{"compound": "reaction RuO(cymene)* → Ru(cymene)* + O* on Ru(10-15)", "system": "cymene: p-cymene", "method": "harmonic transition-state theory on rev-vdW-DF2", "remark": "this method missed its lab check on barriers; a bond is so stretched that an adsorbate may be little more than its pieces; the barrier may be far too high, as the path may not begin at the reactant's lowest pose", "log10(kf/s⁻¹) at 200 °C": 7.6, "log10(kf/s⁻¹) at 300 °C": 8.6, "log10(kf/s⁻¹) at 400 °C": 9.3}
{"compound": "surface step CHCHCHC* + O* → CCHCHC* + OH* on the (110) face of molybdenum", "method": "harmonic transition-state theory on RPBE//rev-vdW-DF2", "log10(kf/s⁻¹) at 200 °C, per site at unit coverages": -0.3, "log10(kf/s⁻¹) at 300 °C, per site at unit coverages": 2.0, "log10(kf/s⁻¹) at 400 °C, per site at unit coverages": 3.7, "log10 of the reverse rate constant in s⁻¹ at 300 °C, per site at unit coverages": 8.9}